## Bi1 Fe1 Sb1 Sc3 Ti3 (P$\bar{6}$2m)
SevenNet-0 (machine-learned potential) results
polycrystalline shear wave velocity: 2.033 km s⁻¹
Debye temperature from elastic wave velocities: 249.9 K

## Al3 Ga3 In1 P7 (R3m)
r²SCAN results
polycrystalline shear wave velocity: 3.802 km s⁻¹
Debye temperature from elastic wave velocities: 454.7 K

## CdSnZn2Te4 (Aem2)
SevenNet-l3i5 (machine-learned potential) results
polycrystalline shear wave velocity: 1.059 km s⁻¹
Debye temperature from elastic wave velocities: 109.3 K

## Ge1 Ir2 Si3 Ti4 (Immm)
PET-OMat-S (machine-learned potential) results
polycrystalline shear wave velocity: 3.492 km s⁻¹
Debye temperature from elastic wave velocities: 468.1 K

## Al1 C1 Nb1 Ti1 (P$\bar{6}$m2)
SevenNet-0 (machine-learned potential) results
polycrystalline shear wave velocity: 3.292 km s⁻¹
Debye temperature from elastic wave velocities: 451.9 K

## MgGaAlS3Se (Cc)
MACE-MPA-0 (machine-learned potential) results
polycrystalline shear wave velocity: 2.545 km s⁻¹
Debye temperature from elastic wave velocities: 294.2 K

## Co1 Y1 (Cmcm)
r²SCAN results
polycrystalline shear wave velocity: 2.038 km s⁻¹
Debye temperature from elastic wave velocities: 250.8 K

## Au1 Eu1 F1 Te1 (P4/nmm)
r²SCAN results
polycrystalline shear wave velocity: 1.047 km s⁻¹
Debye temperature from elastic wave velocities: 126.5 K

## Cd2SnGeP4 (P1)
PET-OMat-S+D3(BJ) (machine-learned potential) results
polycrystalline shear wave velocity: 2.472 km s⁻¹
Debye temperature from elastic wave velocities: 285.8 K

## Ag1 Sc1 Sr1 Te3 (Cmcm)
GGA-PBEsol results
polycrystalline shear wave velocity: 1.805 km s⁻¹
Debye temperature from elastic wave velocities: 197.9 K

## Cd3SbCl3 (Pm)
GGA-PBEsol results
polycrystalline shear wave velocity: 1.148 km s⁻¹
Debye temperature from elastic wave velocities: 119.2 K

## Ga4 Ge1 Sb2 Te1 (Fmm2), ordered variant in Fmm2
SevenNet-0+D3(BJ) (machine-learned potential) results
polycrystalline shear wave velocity: 1.580 km s⁻¹
Debye temperature from elastic wave velocities: 174.5 K

## Cr5Rh (P4/mmm)
GGA-PBEsol results
remark: doubtful
polycrystalline shear wave velocity: 3.562 km s⁻¹
Debye temperature from elastic wave velocities: 520.5 K

## Be1 Cu2 Pb1 Te4 (P1)
SevenNet-0 (machine-learned potential) results
polycrystalline shear wave velocity: 1.181 km s⁻¹
Debye temperature from elastic wave velocities: 129.8 K

## Ca5CrNi2O8 (P4/mmm)
GGA-PBEsol results
polycrystalline shear wave velocity: 3.941 km s⁻¹
Debye temperature from elastic wave velocities: 573.0 K

## Fe3 Mn2 Ni3 Pt2 (P4/mmm)
r²SCAN results
remark: doubtful
polycrystalline shear wave velocity: 2.616 km s⁻¹
Debye temperature from elastic wave velocities: 372.6 K

## Ag3 Ni4 (I4/mmm)
r²SCAN results
polycrystalline shear wave velocity: 2.215 km s⁻¹
Debye temperature from elastic wave velocities: 311.9 K

## double perovskite Sr$_2$CoOsO$_6$ (I4/m)
GGA-PBEsol results
polycrystalline shear wave velocity: 2.049 km s⁻¹
Debye temperature from elastic wave velocities: 303.4 K

## Au7 Cu1 Pd1 (P$\bar{3}$1c)
PET-OMAD-S (machine-learned potential) results
polycrystalline shear wave velocity: 1.222 km s⁻¹
Debye temperature from elastic wave velocities: 163.6 K

## Al2 Ga2 In1 P5 (I$\bar{4}$m2)
GGA-PBEsol results
polycrystalline shear wave velocity: 3.520 km s⁻¹
Debye temperature from elastic wave velocities: 421.0 K

## Cr1 P1 Zr1 (Pnma)
GGA-PBEsol results
polycrystalline shear wave velocity: 4.008 km s⁻¹
Debye temperature from elastic wave velocities: 544.3 K

## P1 S2 Sb1 Se2 (P1)
GGA-PBEsol results
polycrystalline shear wave velocity: 1.590 km s⁻¹
Debye temperature from elastic wave velocities: 178.6 K

## V2CrRh9 (P4/mmm)
GGA-PBEsol results
polycrystalline shear wave velocity: 3.958 km s⁻¹
Debye temperature from elastic wave velocities: 553.0 K

## Ti2Co4Al3 (P-3m1)
GGA-PBEsol results
polycrystalline shear wave velocity: 2.921 km s⁻¹
Debye temperature from elastic wave velocities: 424.2 K

## Al1 K1 S1 Se1 (P$\bar{1}$), P$\bar{1}$ atomic arrangement with 43% mixed pairs
PET-OMAD-S (machine-learned potential) results
polycrystalline shear wave velocity: 1.863 km s⁻¹
Debye temperature from elastic wave velocities: 204.0 K

## SnGe (Pmma)
r²SCAN results
polycrystalline shear wave velocity: 2.458 km s⁻¹
Debye temperature from elastic wave velocities: 264.7 K

## As3 Cd1 Cs1 Mg3 (Pmm2)
GGA-PBEsol results
polycrystalline shear wave velocity: 2.101 km s⁻¹
Debye temperature from elastic wave velocities: 232.6 K

## Zn6SSe2Te3 (Aem2)
PET-MAD-S 1.6+D3(BJ) (machine-learned potential) results
polycrystalline shear wave velocity: 2.232 km s⁻¹
Debye temperature from elastic wave velocities: 255.3 K

## Al1 Cu2 Ga1 S1 Se3 (P1)
GGA-PBEsol results
polycrystalline shear wave velocity: 2.522 km s⁻¹
Debye temperature from elastic wave velocities: 306.8 K

## Ni1 Ru2 Sn3 (Cmmm), constrained to the Fe$_2$NiSn$_3$ lattice
GGA-PBEsol results
polycrystalline shear wave velocity: 2.758 km s⁻¹
Debye temperature from elastic wave velocities: 359.4 K

## Cu2 Ge1 Hg1 S4 (P1)
MACE-MPA-0 (machine-learned potential) results
polycrystalline shear wave velocity: 1.669 km s⁻¹
Debye temperature from elastic wave velocities: 203.0 K

## Ba1 Bi1 O6 Rh1 (P$\bar{3}$1c)
MACE-MPA-0 (machine-learned potential) results
polycrystalline shear wave velocity: 1.850 km s⁻¹
Debye temperature from elastic wave velocities: 240.3 K